Relaxed structures from a DFT study of interstitial B near the interface of amorphous Al2O3 on amorphous InGaZn4O7

They can include metastable forms and reference structures, such as a clean host or a free molecule. Learned potentials proposed many of the starting structures, and made any amorphous part.

A periodic cell (Al52BGa11In11O155Zn44, charge +1), relaxed in r2SCAN:
274
Lattice="11 0 0 0 11 0 0 0 25.5228" pbc="T T T"
Al 3.651 1.362 0.031
Zn 3.595 4.398 0.049
Zn 0.574 1.335 0.183
O 5.539 3.903 0.176
O 8.586 7.769 0.189
Al 10.713 4.584 0.338
Zn 2.316 6.937 0.309
Zn 10.546 7.905 0.431
Zn 5.106 8.65 0.359
Ga 6.669 0.518 0.523
O 7.038 9.751 0.586
In 7.583 5.832 0.658
O 3.225 8.835 0.781
Zn 8.617 2.342 1.421
O 2.993 5.602 1.445
O 6.005 7.209 1.427
O 3.956 1.877 1.699
O 10.413 1.56 1.802
O 6.873 1.372 2.143
O 7.734 3.999 2.063
O 10.845 4.473 2.127
O 0.832 7.611 2.103
In 7.717 8.456 2.127
In 5.689 3.201 2.278
Zn 4.461 6.527 2.378
Zn 1.331 5.715 2.545
O 8.67 6.601 2.58
Zn 2.337 8.879 2.58
Zn 10.619 10.891 2.738
Ga 3.017 0.95 3.011
O 9.491 9.345 2.99
O 1.622 10.673 2.983
Zn 0.282 2.789 3.151
O 4.835 4.878 3.331
Zn 10.424 7.642 3.506
O 3.751 7.9 3.618
In 8.854 4.824 3.667
O 6.901 9.562 3.682
O 2.11 2.41 3.776
O 4.348 10.98 3.827
Zn 6.263 0.619 3.854
O 5.435 2.507 4.386
O 1.876 5.456 4.436
Zn 5.199 8.958 4.453
In 3.358 3.839 4.627
Ga 8.595 9.991 4.634
O 10.109 3.36 4.684
O 10.218 0.16 4.769
O 0.877 8.386 4.844
Zn 5.655 5.763 4.856
Zn 1.019 10.346 4.977
O 9.853 6.325 5.069
Zn 2.555 7.278 5.051
O 7.476 5.014 5.31
O 7.603 0.412 5.39
O 6.271 7.379 5.632
Zn 4.205 0.517 5.702
In 0.285 4.825 5.72
Zn 9.325 1.555 5.901
O 8.835 8.644 5.893
Ga 8.047 6.85 5.979
O 2.333 0.18 6.126
O 4.536 4.665 6.095
In 6.338 3.255 6.188
O 4.929 9.727 6.229
O 1.692 3.499 6.585
In 10.713 8.007 6.572
O 3.19 7.648 6.832
Zn 1.366 1.563 6.941
Zn 6.538 10.753 6.902
O 5.314 1.44 7.045
O 8.098 2.486 7.153
Zn 5.258 8.086 7.262
Zn 2.76 9.557 7.325
O 0.408 6.16 7.405
O 10.569 1.41 7.571
O 0.773 9.34 7.685
O 8.492 6.826 7.843
Zn 4.494 5.098 7.986
O 6.049 3.991 8.246
Zn 2.143 6.753 8.164
Ga 1.778 3.719 8.437
O 6.626 9.57 8.42
Zn 9.56 2.852 8.513
Zn 4.158 1.213 8.59
Zn 10.918 10.789 8.598
Zn 6.857 2.298 8.742
O 5.403 6.733 8.682
O 2.406 2.028 8.85
Zn 7.035 5.608 8.922
Zn 10.045 5.749 8.906
O 3.71 10.325 8.879
O 2.875 5.025 9.061
O 0.153 3.936 9.254
O 8.564 4.502 9.343
In 8.121 8.411 9.251
O 9.33 10.09 9.63
O 2.441 7.61 9.83
O 5.639 1.334 9.953
Zn 5.495 10.008 10.034
O 8.411 2.022 10.125
O 10.456 7.048 10.29
Zn 4.613 7.562 10.284
O 0.975 10.911 10.278
In 2.683 9.605 10.584
Ga 8.306 0.276 10.697
O 7.47 7.205 10.815
In 2.078 1.575 10.958
Ga 8.247 3.717 11.037
Zn 3.096 4.799 11.112
Ga 1.127 7.11 11.064
Zn 0.171 4.256 11.209
Zn 10.625 9.776 11.263
Ga 5.354 2.433 11.406
O 3.604 3.013 11.401
O 7.014 10.189 11.403
O 6.468 3.946 11.486
O 3.969 6.337 11.7
O 3.452 0.163 11.787
O 9.464 4.837 11.836
Zn 9.117 6.881 11.908
O 1.261 8.735 11.91
O 0.558 2.536 11.991
O 1.406 5.531 12.048
O 9.479 0.269 12.155
Zn 6.358 8.249 12.15
O 9.606 8.678 12.616
Ga 10.163 1.757 12.952
Zn 6.503 5.287 12.975
B 4.131 6.809 12.993
O 5.605 1.585 13.107
O 8.589 2.741 13.166
Zn 8.269 9.971 13.204
Al 4.12 0.425 13.382
O 5.432 6.842 13.392
Zn 0.277 8.672 13.617
O 8.168 6.162 13.714
O 3.082 7.313 13.742
Zn 9.373 4.669 13.815
Al 1.482 5.559 14.02
O 6.995 8.708 14.076
O 3.175 1.554 14.239
Zn 1.581 2.624 14.229
Zn 4.375 3.118 14.18
O 2.839 4.361 14.203
O 0.257 6.87 14.192
O 0.175 1.229 14.331
Ga 7.155 2.199 14.256
O 4.434 9.898 14.29
O 6.279 3.945 14.419
O 0.111 4.178 14.391
O 7.331 0.113 14.613
O 1.523 9.68 14.728
Al 3.08 8.759 14.829
Al 7.779 7.37 14.979
Al 6.017 9.904 15.192
Al 0.54 10.991 15.479
O 8.045 2.049 15.94
Al 10.998 6.903 15.946
O 9.234 7.894 15.883
O 9.834 10.471 15.903
O 1.48 5.677 15.985
O 4.362 5.7 16.021
Al 8.32 0.347 16.099
Al 5.963 4.841 16.051
O 4.654 3.245 16.206
Al 0.185 4.205 16.234
Al 3.066 4.405 16.158
O 6.853 6.489 16.182
O 1.715 3.155 16.26
O 5.466 0.247 16.538
O 3.26 8.257 16.503
O 10.023 5.593 16.579
O 6.46 8.978 16.649
O 1.014 0.502 17.013
O 7.416 4.29 17.033
O 0.46 8.304 17.004
Al 9.863 9.082 17.006
Al 4.956 1.82 17.193
O 10.165 3.162 17.233
Al 1.708 1.958 17.546
Al 3.642 6.489 17.474
Al 8.119 2.748 17.586
Al 8.596 5.463 17.584
Al 6.489 7.519 17.764
Al 2.046 8.663 17.761
O 7.861 10.953 17.762
O 3.127 4.765 17.946
O 3.385 1.52 17.968
Al 6.176 10.284 17.957
O 6.308 2.393 18.261
O 5.138 6.557 18.444
O 7.837 6.691 18.597
O 2.509 7.229 18.623
O 9.618 9.464 18.706
O 2.328 10.022 18.818
O 9.015 1.915 18.953
O 1.248 2.92 18.962
O 5.999 8.852 19.039
Al 10.367 3.161 19.063
O 9.166 4.579 19.113
O 5.199 0.184 19.313
Al 9.062 0.171 19.252
Al 3.427 0.329 19.263
Al 2.589 4.185 19.502
Al 5.828 3.139 19.762
O 1.189 5.308 20.045
O 4.031 3.132 20.124
O 6.522 4.733 20.102
Al 5.26 5.964 20.104
Al 10.083 8.503 20.092
Al 8.223 5.657 20.182
O 0.805 8.413 20.176
O 10.768 0.274 20.286
Al 2.082 6.979 20.325
Al 1.267 10.141 20.423
O 9.423 6.989 20.495
O 3.63 5.606 20.639
Al 5.096 8.677 20.563
O 7.856 10.88 20.56
O 2.539 0.398 20.796
Al 6.193 0.378 20.858
O 10.599 3.073 20.922
O 3.37 8.36 20.981
O 5.99 2.096 21.18
O 5.916 7.203 21.197
Al 0.621 4.41 21.425
O 5.367 10.022 21.646
Al 10.804 1.476 21.662
O 9.571 9.204 21.655
Al 4.335 2.643 21.862
O 2.229 3.8 22.047
O 8.396 5.581 22.052
O 1.875 6.647 22.136
Al 9.073 7.318 22.211
Al 8.478 10.521 22.238
O 1.021 10.065 22.382
O 9.299 1.173 22.54
Al 3.331 5.356 22.513
Al 2.408 0.327 22.586
Al 3.017 8.093 22.745
O 4.02 1.163 22.782
O 4.758 4.104 22.824
O 1.13 1.633 22.921
O 6.901 0.335 23.006
O 10.822 4.838 22.967
O 7.679 7.961 23.026
Al 6.019 7.246 23.092
O 4.254 6.851 23.165
Al 8.99 4.599 23.348
O 10.476 7.513 23.3
O 7.588 3.4 23.409
Al 10.671 9.328 23.388
Al 5.125 10.587 23.383
O 3.318 9.86 23.497
Al 7.947 1.683 23.563
Al 0.853 6.372 23.655
Al 1.687 3.277 23.766
O 9.022 9.974 23.908
Al 6.075 4.235 24.012
O 2.324 5.116 24.101
O 5.798 8.893 24.095
O 6.563 5.901 24.224
O 1.971 7.886 24.216
Al 7.749 8.918 24.564
O 3.061 2.752 24.749
Al 2.155 9.582 25.009
O 5.083 0.427 25.09
O 0.43 3.167 25.095
O 9.102 4.746 25.133
O 0.335 9.552 25.11
O 8.037 1.499 25.292
O 0.384 6.152 25.43
O 2.207 0.333 25.506

A periodic cell (Al52BGa11In11O155Zn44, charge +2, net moment 1 μB), relaxed in r2SCAN:
274
Lattice="11 0 0 0 11 0 0 0 25.5228" pbc="T T T"
Al 3.655 1.37 0.005
Zn 3.591 4.399 0.054
Zn 0.579 1.341 0.181
O 5.538 3.906 0.159
O 8.589 7.77 0.184
Zn 2.301 6.951 0.335
Al 10.708 4.589 0.351
Zn 5.11 8.655 0.374
Ga 6.673 0.511 0.502
Zn 10.542 7.907 0.455
O 7.034 9.743 0.591
In 7.58 5.831 0.667
O 3.226 8.841 0.786
Zn 8.635 2.328 1.4
O 2.993 5.6 1.446
O 6.011 7.217 1.427
O 3.971 1.885 1.671
O 10.428 1.555 1.798
O 7.759 3.983 2.046
O 6.892 1.363 2.116
O 10.851 4.472 2.142
O 0.855 7.613 2.117
In 7.736 8.451 2.134
In 5.719 3.191 2.246
Zn 4.473 6.518 2.368
Zn 1.343 5.712 2.566
O 8.667 6.591 2.565
Zn 2.371 8.872 2.599
Zn 10.651 10.885 2.723
Ga 3.049 0.952 2.976
O 9.525 9.338 2.999
O 1.654 10.675 2.966
Zn 0.311 2.772 3.156
O 4.886 4.866 3.293
Zn 10.481 7.66 3.536
In 8.922 4.809 3.627
O 3.78 7.885 3.628
O 6.941 9.557 3.701
Zn 6.303 0.591 3.808
O 2.141 2.392 3.781
O 4.371 10.956 3.787
O 5.451 2.463 4.359
O 1.916 5.467 4.448
Zn 5.216 8.965 4.429
In 3.399 3.847 4.584
Ga 8.658 10.001 4.638
O 10.161 3.352 4.699
O 10.287 0.165 4.768
Zn 5.744 5.769 4.793
O 0.962 8.43 4.881
Zn 1.109 10.398 4.949
O 9.907 6.355 5.043
Zn 2.615 7.271 5.089
O 7.66 0.441 5.347
O 7.546 5.005 5.272
Zn 4.239 0.557 5.638
O 6.351 7.38 5.614
In 0.329 4.838 5.739
Zn 9.403 1.585 5.862
Ga 8.143 6.862 5.915
O 8.909 8.681 5.938
O 4.624 4.664 6.011
In 6.419 3.232 6.098
O 2.385 0.191 6.185
O 4.92 9.736 6.217
O 1.741 3.519 6.623
In 10.811 8.082 6.604
Zn 6.575 10.743 6.799
Zn 1.391 1.617 6.918
O 3.275 7.648 6.876
O 5.362 1.419 7.029
O 8.181 2.492 7.127
Zn 5.321 8.066 7.22
Zn 2.889 9.572 7.322
O 0.46 6.21 7.416
O 10.623 1.36 7.599
O 8.538 6.788 7.808
Zn 4.545 5.056 7.877
O 0.932 9.248 7.875
O 6.116 3.969 8.146
Zn 2.193 6.798 8.211
O 6.665 9.556 8.329
Zn 4.137 1.266 8.501
Zn 9.66 2.83 8.501
Ga 1.896 3.783 8.477
Zn 0.02 10.767 8.627
Zn 6.94 2.294 8.668
Zn 7.157 5.526 8.661
O 5.535 6.7 8.654
O 2.448 2.052 8.895
Zn 10.142 5.736 8.87
O 2.993 5.121 8.964
O 3.83 10.271 8.998
In 8.15 8.394 9.153
O 0.255 3.943 9.303
O 8.66 4.489 9.307
O 9.373 10.056 9.668
Zn 5.633 10.408 9.775
O 5.63 1.465 9.878
O 2.634 7.518 10.012
O 8.462 2.014 10.134
Zn 4.554 6.93 10.232
O 10.518 6.994 10.322
O 1.017 10.928 10.354
Ga 8.359 0.268 10.708
In 2.729 9.597 10.664
O 7.483 7.349 10.842
In 2.112 1.624 10.971
Ga 8.293 3.737 10.979
Ga 1.165 7.076 11.091
Zn 0.234 4.278 11.226
Zn 10.636 9.761 11.268
O 6.893 10.319 11.262
Ga 5.386 2.467 11.393
O 3.651 3.063 11.466
O 6.524 3.944 11.454
O 3.512 0.207 11.766
O 9.495 4.845 11.848
O 4.558 8.395 11.762
Zn 9.111 6.875 11.86
O 1.246 8.715 11.918
O 0.597 2.563 12.081
Zn 6.563 8.549 12.062
O 9.454 0.242 12.215
Zn 3.264 4.727 12.234
O 1.47 5.566 12.178
O 4.637 6.133 12.267
B 4.142 7.419 12.674
O 9.591 8.656 12.67
Zn 6.408 5.303 12.89
Ga 10.145 1.766 12.951
O 5.649 1.601 13.121
O 8.578 2.755 13.191
Al 4.155 0.468 13.361
Zn 8.424 9.934 13.44
Zn 0.299 8.68 13.633
O 8.009 6.147 13.675
O 3.303 7.585 13.696
Zn 9.246 4.648 13.805
O 6.805 8.596 14.035
Al 1.286 5.468 14.105
O 3.166 1.576 14.208
Ga 7.128 2.261 14.247
O 2.752 4.347 14.167
O 0.241 6.895 14.238
Zn 1.528 2.556 14.253
Zn 4.382 3.063 14.294
O 0.09 1.239 14.381
O 6.195 4.001 14.404
O 10.988 4.172 14.436
O 4.415 10.019 14.363
O 7.344 0.004 14.637
O 1.482 9.742 14.743
Al 3.069 8.906 14.873
Al 7.703 7.349 14.98
Al 5.982 9.909 15.227
Al 0.464 0 15.523
O 7.94 2.037 15.935
O 9.169 7.885 15.858
O 9.769 10.454 15.906
O 1.425 5.633 15.998
O 4.276 5.692 15.998
Al 10.96 6.911 15.986
Al 8.26 0.345 16.134
Al 5.906 4.86 16.076
O 6.721 6.513 16.149
Al 3.004 4.402 16.213
O 1.666 3.136 16.257
O 4.622 3.252 16.256
Al 0.111 4.182 16.277
O 3.209 8.291 16.507
O 5.473 0.261 16.568
O 10.002 5.607 16.633
O 6.488 8.992 16.658
O 0.942 0.515 17.05
O 7.401 4.314 17.007
O 0.407 8.319 17.009
Al 9.787 9.065 17.02
Al 4.944 1.818 17.248
O 10.064 3.159 17.245
Al 3.606 6.496 17.481
Al 1.682 1.95 17.575
Al 8.082 2.755 17.595
Al 8.591 5.437 17.642
Al 6.451 7.523 17.765
Al 1.998 8.676 17.787
O 7.839 10.973 17.797
O 3.356 1.511 17.978
O 3.083 4.771 17.965
Al 6.163 10.295 17.995
O 6.294 2.429 18.276
O 5.113 6.531 18.426
O 7.808 6.697 18.575
O 2.471 7.231 18.618
O 9.576 9.464 18.712
O 2.31 10.037 18.826
O 1.199 2.943 18.95
O 8.97 1.923 18.979
O 5.928 8.845 19.024
Al 10.322 3.153 19.099
O 9.132 4.578 19.154
O 5.194 0.213 19.331
Al 9.045 0.178 19.281
Al 3.417 0.331 19.292
Al 2.566 4.201 19.539
Al 5.813 3.15 19.791
O 4.012 3.132 20.124
O 6.501 4.748 20.111
O 1.155 5.319 20.053
Al 5.231 5.97 20.106
Al 10.058 8.511 20.099
Al 8.186 5.669 20.218
O 0.781 8.423 20.157
O 10.747 0.282 20.283
Al 2.052 6.986 20.333
Al 1.245 10.148 20.44
O 9.379 7.005 20.492
O 3.6 5.609 20.628
Al 5.062 8.679 20.573
O 7.832 10.862 20.568
O 2.514 0.409 20.808
Al 6.185 0.39 20.913
O 10.582 3.073 20.937
O 3.338 8.361 20.977
O 5.973 2.113 21.202
O 5.898 7.209 21.186
Al 0.598 4.419 21.438
O 5.331 10.021 21.648
Al 10.79 1.474 21.677
O 9.568 9.209 21.662
Al 4.305 2.652 21.876
O 2.216 3.803 22.034
O 8.388 5.592 22.066
O 1.856 6.654 22.139
Al 9.063 7.329 22.221
Al 8.464 10.511 22.247
O 1 10.074 22.383
O 9.279 1.167 22.53
Al 3.315 5.364 22.52
Al 2.39 0.332 22.604
O 4.003 1.165 22.785
O 4.744 4.121 22.814
Al 2.997 8.097 22.752
O 1.114 1.642 22.929
O 6.879 0.341 22.975
O 10.81 4.842 22.977
O 7.663 7.982 23.014
Al 6.006 7.256 23.097
O 4.241 6.859 23.152
O 10.467 7.518 23.303
O 7.579 3.41 23.398
Al 8.982 4.605 23.362
Al 10.661 9.332 23.407
Al 5.103 10.573 23.39
Al 7.928 1.692 23.545
O 3.3 9.857 23.495
Al 0.844 6.377 23.671
Al 1.674 3.29 23.771
O 9.009 9.978 23.915
Al 6.068 4.249 24.002
O 2.309 5.119 24.095
O 5.784 8.895 24.098
O 6.558 5.913 24.218
O 1.962 7.886 24.226
Al 7.743 8.914 24.572
O 3.062 2.763 24.731
Al 2.151 9.583 25.02
O 5.084 0.424 25.077
O 0.429 3.177 25.104
O 9.099 4.748 25.139
O 0.33 9.556 25.121
O 8.034 1.494 25.268
O 0.378 6.158 25.443
O 2.211 0.342 25.482

A periodic cell (Al52BGa11In11O155Zn44, charge +3), relaxed in r2SCAN:
274
Lattice="11 0 0 0 11 0 0 0 25.5228" pbc="T T T"
O 2.223 0.333 0.007
Al 3.662 1.367 0.016
Zn 3.606 4.377 0.064
Zn 0.585 1.335 0.173
O 5.55 3.902 0.163
Zn 2.38 6.893 0.244
O 8.6 7.773 0.2
Al 10.716 4.595 0.35
Zn 10.565 7.912 0.449
Zn 5.12 8.667 0.372
Ga 6.688 0.518 0.498
O 7.039 9.748 0.596
In 7.588 5.845 0.658
O 3.233 8.815 0.78
Zn 8.648 2.342 1.389
O 6.026 7.223 1.435
O 3.003 5.597 1.451
O 3.978 1.898 1.681
O 10.438 1.567 1.809
O 7.775 4 2.049
O 6.907 1.369 2.116
O 10.851 4.485 2.147
O 0.827 7.628 2.135
In 7.739 8.465 2.137
In 5.739 3.196 2.237
Zn 4.477 6.533 2.359
Zn 1.34 5.746 2.538
O 8.688 6.621 2.612
Zn 2.353 8.864 2.572
Zn 10.647 10.897 2.729
Ga 3.045 0.953 2.969
O 9.514 9.362 3.016
O 1.653 10.675 2.979
Zn 0.319 2.788 3.151
O 4.903 4.879 3.283
Zn 10.447 7.658 3.529
In 8.927 4.818 3.633
O 3.773 7.891 3.623
O 6.931 9.559 3.711
Zn 6.302 0.598 3.802
O 2.147 2.398 3.787
O 4.368 10.97 3.793
O 5.469 2.477 4.349
O 1.916 5.469 4.435
Zn 5.201 8.975 4.418
In 3.413 3.862 4.54
Ga 8.651 10.005 4.647
O 10.17 3.369 4.704
O 10.284 0.173 4.787
Zn 5.749 5.771 4.792
O 0.953 8.427 4.885
Zn 1.102 10.39 4.948
O 9.908 6.357 5.082
Zn 2.61 7.279 5.078
O 7.549 5.006 5.281
O 7.652 0.443 5.355
Zn 4.22 0.547 5.641
O 6.348 7.373 5.629
In 0.34 4.846 5.731
Zn 9.394 1.575 5.882
Ga 8.135 6.861 5.932
O 8.902 8.681 5.946
O 4.61 4.661 5.998
In 6.413 3.231 6.097
O 2.368 0.188 6.196
O 4.902 9.728 6.212
O 1.704 3.515 6.637
In 10.801 8.061 6.594
Zn 6.554 10.74 6.788
Zn 1.373 1.613 6.921
O 3.258 7.644 6.873
O 5.341 1.419 7.018
O 8.175 2.495 7.133
Zn 5.307 8.064 7.218
Zn 2.868 9.564 7.323
O 0.45 6.197 7.425
O 10.611 1.356 7.617
O 8.533 6.801 7.829
Zn 4.536 5.058 7.863
O 0.906 9.235 7.869
O 6.11 3.977 8.132
Zn 2.183 6.793 8.213
O 6.65 9.552 8.315
Zn 4.126 1.273 8.498
Zn 9.652 2.821 8.523
Ga 1.881 3.778 8.484
Zn 0.014 10.756 8.633
Zn 6.937 2.313 8.678
Zn 7.149 5.526 8.681
O 5.527 6.697 8.653
O 2.434 2.047 8.893
O 2.986 5.115 8.949
Zn 10.129 5.731 8.886
O 3.814 10.269 8.99
In 8.126 8.405 9.166
O 0.242 3.944 9.308
O 8.646 4.48 9.32
O 9.366 10.049 9.668
Zn 5.614 10.41 9.761
O 5.622 1.47 9.865
O 2.629 7.511 10.008
O 8.453 2.007 10.139
Zn 4.551 6.921 10.235
O 10.518 6.992 10.324
O 1.017 10.916 10.352
Ga 8.354 0.261 10.717
In 2.732 9.587 10.668
O 7.482 7.348 10.842
In 2.11 1.613 10.976
Ga 8.29 3.725 11.004
Ga 1.164 7.072 11.097
Zn 0.228 4.277 11.234
O 6.882 10.303 11.222
Zn 10.637 9.76 11.276
Ga 5.377 2.465 11.389
O 3.642 3.064 11.44
O 6.513 3.944 11.444
O 3.524 0.203 11.75
O 4.56 8.389 11.751
O 9.491 4.849 11.851
Zn 9.109 6.873 11.87
O 1.25 8.711 11.918
O 0.582 2.551 12.054
Zn 6.567 8.556 12.071
O 9.447 0.234 12.219
Zn 3.267 4.713 12.245
O 1.472 5.558 12.17
O 4.633 6.128 12.255
B 4.142 7.415 12.667
O 9.599 8.652 12.667
Ga 10.143 1.763 12.949
Zn 6.4 5.293 12.896
O 5.654 1.593 13.103
O 8.571 2.755 13.165
Al 4.162 0.462 13.35
Zn 8.455 9.92 13.483
Zn 0.309 8.668 13.638
O 8.001 6.146 13.67
O 3.307 7.585 13.69
Zn 9.246 4.655 13.814
O 6.816 8.602 14.031
Al 1.283 5.457 14.105
O 3.166 1.576 14.178
Ga 7.131 2.252 14.242
O 2.75 4.34 14.162
O 0.232 6.88 14.226
Zn 1.528 2.547 14.271
Zn 4.383 3.054 14.306
O 0.095 1.228 14.368
O 6.193 3.99 14.401
O 10.986 4.156 14.429
O 4.421 10.017 14.355
O 7.346 0.012 14.632
O 1.488 9.739 14.736
Al 3.075 8.904 14.873
Al 7.698 7.347 14.983
Al 5.984 9.917 15.231
Al 0.464 10.992 15.518
O 9.171 7.884 15.848
O 7.952 2.044 15.926
O 9.765 10.446 15.889
O 1.419 5.626 15.992
O 4.274 5.688 15.995
Al 10.954 6.907 15.979
Al 8.264 0.351 16.134
Al 5.905 4.857 16.08
O 6.713 6.511 16.145
Al 3.003 4.4 16.218
O 1.667 3.131 16.257
O 4.62 3.247 16.258
Al 0.109 4.177 16.276
O 3.212 8.289 16.505
O 5.477 0.262 16.564
O 9.993 5.601 16.615
O 6.499 8.993 16.654
O 0.936 0.514 17.043
O 7.402 4.313 17.006
O 0.406 8.316 16.999
Al 9.785 9.063 17.016
O 10.066 3.156 17.247
Al 4.946 1.815 17.255
Al 3.611 6.497 17.482
Al 1.679 1.945 17.578
Al 8.085 2.754 17.595
Al 8.594 5.434 17.642
Al 6.453 7.523 17.765
Al 1.996 8.673 17.785
O 7.844 10.979 17.794
O 3.354 1.508 17.976
O 3.084 4.772 17.966
Al 6.17 10.295 17.994
O 6.297 2.43 18.276
O 5.117 6.529 18.426
O 7.814 6.7 18.569
O 2.472 7.229 18.616
O 9.579 9.466 18.708
O 2.308 10.037 18.822
O 8.971 1.925 18.983
O 1.201 2.942 18.951
O 5.93 8.846 19.022
Al 10.324 3.153 19.104
O 9.137 4.581 19.154
O 5.197 0.214 19.324
Al 9.05 0.181 19.283
Al 3.418 0.327 19.289
Al 2.568 4.199 19.538
Al 5.818 3.153 19.791
O 4.015 3.135 20.127
O 6.506 4.752 20.112
O 1.159 5.315 20.055
Al 5.234 5.972 20.108
Al 10.058 8.514 20.097
Al 8.19 5.669 20.218
O 0.781 8.421 20.154
O 10.751 0.282 20.284
Al 2.053 6.984 20.331
Al 1.247 10.146 20.436
O 9.378 7.008 20.492
O 3.603 5.611 20.633
Al 5.064 8.682 20.572
O 7.834 10.862 20.568
O 2.518 0.409 20.805
Al 6.187 0.392 20.906
O 10.588 3.074 20.943
O 3.338 8.365 20.974
O 5.978 2.115 21.201
O 5.898 7.213 21.19
Al 0.604 4.419 21.442
O 5.333 10.027 21.647
Al 10.796 1.473 21.679
O 9.57 9.21 21.663
Al 4.313 2.654 21.877
O 2.218 3.808 22.05
O 8.393 5.593 22.069
O 1.856 6.652 22.14
Al 9.063 7.332 22.22
Al 8.466 10.513 22.248
O 1.008 10.07 22.38
O 9.284 1.167 22.531
Al 3.32 5.37 22.522
Al 2.397 0.332 22.597
Al 2.995 8.107 22.744
O 4.007 1.168 22.788
O 4.748 4.123 22.82
O 1.119 1.637 22.939
O 6.883 0.344 22.982
O 10.817 4.845 22.984
O 7.666 7.978 23.022
Al 6.006 7.262 23.099
O 4.239 6.87 23.16
O 10.462 7.522 23.311
O 7.586 3.413 23.403
Al 8.989 4.607 23.362
Al 10.664 9.337 23.403
Al 5.109 10.582 23.39
Al 7.935 1.695 23.543
O 3.303 9.866 23.503
Al 0.835 6.382 23.663
Al 1.678 3.287 23.776
O 9.012 9.98 23.918
Al 6.075 4.252 24.001
O 2.326 5.13 24.111
O 5.791 8.903 24.1
O 6.553 5.919 24.227
O 1.954 7.898 24.214
Al 7.751 8.915 24.574
O 3.06 2.755 24.74
Al 2.156 9.583 25.025
O 5.092 0.427 25.086
O 0.434 3.177 25.113
O 9.105 4.756 25.143
O 0.334 9.57 25.122
O 8.049 1.5 25.268
O 0.395 6.161 25.448
